Computed values

With PBEsol, we obtain for polar o-ZrO₂ with 18.8% of the cations replaced by Yb and 4.69% of the O sites left vacant as compensation (fully relaxed, single Zr₂₆Yb₆O₆₁ SQS) (remark: not checked against measurements; the polar phase is strongly distorted) a Hill bulk modulus, B_H of 190 GPa and a G_H of 80 GPa.

Calculations on monoclinic P21/c HfO₂ with 6.25% cation-site Gd doping and 1.56% of O sites vacant for charge compensation (fully relaxed, single Hf₃₀Gd₂O₆₃ SQS) with r2SCAN+rVV10 (remark: not checked against measurements) yield a Hill bulk modulus, B_H of 197 GPa and a G_H of 96 GPa.

Calculations on HfO₂ in the monoclinic P21/c structure, cation sublattice 12.5% occupied by P and 3.12% vacant to compensate the dopant charge (fully relaxed, single Hf₂₇P₄O₆₄ SQS) with r2SCAN+rVV10 (remark: not checked against measurements) yield a Hill bulk modulus, B_H of 181 GPa and a G_H of 77 GPa.

With LDA, we obtain for polar o-ZrO₂ with 6.25% of the cations replaced by Sr and 3.12% of the O sites left vacant as compensation (fully relaxed, single Zr₃₀Sr₂O₆₂ SQS) (remark: not checked against measurements) a Hill bulk modulus, B_H of 203 GPa and a G_H of 94 GPa.

With r2SCAN+rVV10, we obtain for polar o-HfO₂ with 18.8% of the cations replaced by In and 4.69% of the O sites left vacant as compensation (fully relaxed, single Hf₂₆In₆O₆₁ SQS) (remark: not checked against measurements) a Hill bulk modulus, B_H of 203 GPa and a G_H of 87 GPa.

With r2SCAN+rVV10, we obtain for monoclinic (P21/c) ZrO2 with Al on 3.12% of the cation sites, Sc on 3.12% of the cation sites and compensating vacancies on 1.56% of the O sites (stress-free, one quasi-random Zr30AlScO63 cell) (remark: not checked against measurements) a Hill bulk modulus, B_H of 179 GPa and a G_H of 92 GPa.

Calculations on polar o-HfO₂ with 6.25% of the cations replaced by Dy and 1.56% of the O sites left vacant as compensation (fully relaxed, single Hf₃₀Dy₂O₆₃ SQS) with PBEsol (remark: not checked against measurements) yield a Hill bulk modulus, B_H of 212 GPa and a G_H of 103 GPa.

Calculations on polar orthorhombic (Pca21) Hf0.5Zr0.5O2 with La on 12.5% of the cation sites and Ta on 12.5% of the cation sites (stress-free, one quasi-random Hf12Zr12La4Ta4O64 cell) with LDA (remark: not checked against measurements; uncertain, as one strain is very soft) yield a Hill bulk modulus, B_H of 182 GPa and a G_H of 84 GPa.

With PBEsol, we obtain for orthorhombic Pca2_1 ZrO₂ with Y and Gd on 6.25% and 6.25% of the cation sites and compensating V_O on 3.12% of the O sites (fully relaxed, single Zr₂₈Y₂Gd₂O₆₂ SQS) (remark: not checked against measurements; a more distorted form of the stress-free polar phase is lower) a Hill bulk modulus, B_H of 201 GPa and a G_H of 85 GPa.

Calculations on polar o-Hf₀.₇₅Zr₀.₂₅O₂ with 12.5% of the cations replaced by La and 3.12% of the O sites left vacant as compensation (fully relaxed, single Hf₂₁Zr₇La₄O₆₂ SQS) with PBEsol (remark: not checked against measurements; uncertain, as one strain is very soft) yield a Hill bulk modulus, B_H of 193 GPa and a G_H of 81 GPa.

With r²SCAN, we obtain for Al,F-codoped polar orthorhombic ZrO₂ (Pca2₁) with Al on 3.12% of cation sites and F on 1.56% of anion sites (fully relaxed, single Zr₃₁AlO₆₃F SQS) (remark: not checked against measurements) a Hill bulk modulus, B_H of 197 GPa and a G_H of 101 GPa.

Calculations on the tetragonal (P42/nmc) phase of ZrO₂ doped with Mg on 6.25% of cation sites, with 3.12% of the O sites vacant for charge compensation (fully relaxed, single Zr₃₀Mg₂O₆₂ SQS) with r2SCAN+rVV10 (remark: not checked against measurements) yield a Hill bulk modulus, B_H of 149 GPa and a G_H of 55 GPa.

With r2SCAN+rVV10, we obtain for orthorhombic Pca2_1 HfO₂ with Al and Ce on 6.25% and 3.12% of the cation sites and compensating V_O on 1.56% of the O sites (fully relaxed, single Hf₂₉Al₂CeO₆₃ SQS) (remark: not checked against measurements) a Hill bulk modulus, B_H of 212 GPa and a G_H of 103 GPa.

With PBEsol, we obtain for Y-doped ferroelectric orthorhombic ZrO₂ (Pca2_1, 12.5% of cation sites) with charge-compensating vacancies on 3.12% of the O sites and the dopants successively filling adjacent cation planes perpendicular to the a axis (supercell of Zr₂₈Y₄O₆₂, σ_ij = 0 for all components) (remark: not checked against measurements; the polar phase is strongly distorted) a Hill bulk modulus, B_H of 195 GPa and a G_H of 86 GPa.

Calculations on monoclinic (P21/c) Hf0.5Zr0.5O2 with Lu on 18.8% of the cation sites and compensating vacancies on 4.69% of the O sites (stress-free, one quasi-random Hf13Zr13Lu6O61 cell) with r2SCAN+rVV10 (remark: not checked against measurements; the monoclinic phase is strongly distorted) yield a Hill bulk modulus, B_H of 187 GPa and a G_H of 83 GPa.

With r²SCAN, we obtain for polar o-ZrO₂ with 6.25% of the cations replaced by Er and 1.56% of the O sites left vacant as compensation (fully relaxed, single Zr₃₀Er₂O₆₃ SQS) (remark: not checked against measurements) a Hill bulk modulus, B_H of 202 GPa and a G_H of 97 GPa.

With PBEsol, we obtain for La,Cl-codoped polar orthorhombic ZrO₂ (Pca2₁) with La on 3.12% of cation sites and Cl on 1.56% of anion sites (fully relaxed, single Zr₃₁LaO₆₃Cl SQS) (remark: not checked against measurements) a Hill bulk modulus, B_H of 195 GPa and a G_H of 97 GPa.

With r²SCAN, we obtain for polar orthorhombic (Pca21) Hf₀.₂₅Zr₀.₇₅O₂ with Ge on 3.12% of the cation sites (fully relaxed, single Zr₂₄Hf₇GeO₆₄ SQS) (remark: not checked against measurements) a Hill bulk modulus, B_H of 198 GPa and a G_H of 102 GPa.

Calculations on orthorhombic Pca2_1 HfO₂ with Y and Ce on 12.5% and 6.25% of the cation sites and compensating V_O on 3.12% of the O sites (fully relaxed, single Hf₂₆Y₄Ce₂O₆₂ SQS) with r²SCAN (remark: not checked against measurements; the polar phase is strongly distorted) yield a Hill bulk modulus, B_H of 207 GPa and a G_H of 84 GPa.

Calculations on polar orthorhombic (Pca21) ZrO2 with La on 6.25% of the cation sites, Y on 6.25% of the cation sites and compensating vacancies on 3.12% of the O sites (stress-free, one quasi-random Zr28La2Y2O62 cell) with HSE06 (remark: not checked against measurements; the polar phase is strongly distorted) yield a Hill bulk modulus, B_H of 197 GPa and a G_H of 79 GPa.

Calculations on orthorhombic Pca2_1 Hf₀.₅Zr₀.₅O₂ with Y and Ga on 3.12% and 3.12% of the cation sites and compensating V_O on 1.56% of the O sites (fully relaxed, single Hf₁₅Zr₁₅YGaO₆₃ SQS) with r²SCAN (remark: not checked against measurements) yield a Hill bulk modulus, B_H of 205 GPa and a G_H of 100 GPa.

With r2SCAN+rVV10, we obtain for tetragonal (P42/nmc) ZrO2 with Sn on 3.12% of the cation sites (stress-free, one quasi-random Zr31SnO64 cell) (remark: not checked against measurements) a Hill bulk modulus, B_H of 189 GPa and a G_H of 74 GPa.

With HSE06, we obtain for polar orthorhombic (Pca21) HfO2 with In on 6.25% of the cation sites and Ta on 6.25% of the cation sites (stress-free, one quasi-random Hf28In2Ta2O64 cell) (remark: not checked against measurements) a Hill bulk modulus, B_H of 210 GPa and a G_H of 114 GPa.

With LDA, we obtain for polar o-ZrO₂ with 3.12% of the cations replaced by Pb and 1.56% of the O sites left vacant as compensation (fully relaxed, single Zr₃₁PbO₆₃ SQS) (remark: not checked against measurements) a Hill bulk modulus, B_H of 208 GPa and a G_H of 103 GPa.

With LDA, we obtain for orthorhombic Pca2_1 Hf₀.₅Zr₀.₅O₂ with Y and Ti on 12.5% and 6.25% of the cation sites and compensating V_O on 3.12% of the O sites (fully relaxed, single Hf₁₃Zr₁₃Y₄Ti₂O₆₂ SQS) (remark: not checked against measurements; the polar phase is strongly distorted) a Hill bulk modulus, B_H of 218 GPa and a G_H of 89 GPa.

With r2SCAN+rVV10, we obtain for ZrO₂ in the tetragonal P42/nmc phase with 6.25% strontium and 6.25% molybdenum substitution on the cation sublattice (fully relaxed, single Zr₂₈Sr₂Mo₂O₆₄ SQS) (remark: not checked against measurements) a Hill bulk modulus, B_H of 181 GPa and a G_H of 53 GPa.

With r²SCAN, we obtain for orthorhombic Pca2_1 Hf₀.₅Zr₀.₅O₂ with La and Si on 12.5% and 6.25% of the cation sites and compensating V_O on 3.12% of the O sites (fully relaxed, single Hf₁₃Zr₁₃La₄Si₂O₆₂ SQS) (remark: not checked against measurements; the polar phase is strongly distorted) a Hill bulk modulus, B_H of 164 GPa and a G_H of 64 GPa.

With r2SCAN+rVV10, we obtain for monoclinic P21/c ZrO₂ with 6.25% cation-site Co doping and 3.12% of O sites vacant for charge compensation (fully relaxed, single Zr₃₀Co₂O₆₂ SQS) (remark: not checked against measurements) a Hill bulk modulus, B_H of 182 GPa and a G_H of 85 GPa.

With r2SCAN+rVV10, we obtain for polar orthorhombic (Pca21) ZrO₂ with Ce on 6.25% of the cation sites (fully relaxed, single Zr₃₀Ce₂O₆₄ SQS) (remark: not checked against measurements) a Hill bulk modulus, B_H of 209 GPa and a G_H of 104 GPa.

With r2SCAN+rVV10, we obtain for monoclinic (P21/c) Hf0.5Zr0.5O2 with Sc on 12.5% of the cation sites and compensating vacancies on 3.12% of the O sites (stress-free, one quasi-random Hf14Zr14Sc4O62 cell) (remark: not checked against measurements) a Hill bulk modulus, B_H of 187 GPa and a G_H of 91 GPa.

With LDA, we obtain for Pca21-phase ZrO₂ with scandium on 6.25% of its cation sites, 1.56% of its O sites vacant to compensate and a further 3.12% vacant without compensation (fully relaxed, single Zr₃₀Sc₂O₆₁ SQS) (remark: not checked against measurements) a Hill bulk modulus, B_H of 212 GPa and a G_H of 98 GPa.

Calculations on monoclinic HfO₂ in P21/c symmetry with an Zr fraction of 25% on the cation sites, dopants occupying neighbouring cation planes in turn, the planes normal to c of the polar phase (supercell of Hf₂₄Zr₈O₆₄, σ_ij = 0 for all components) with r2SCAN+rVV10 (remark: not checked against measurements) yield a Hill bulk modulus, B_H of 186 GPa and a G_H of 102 GPa.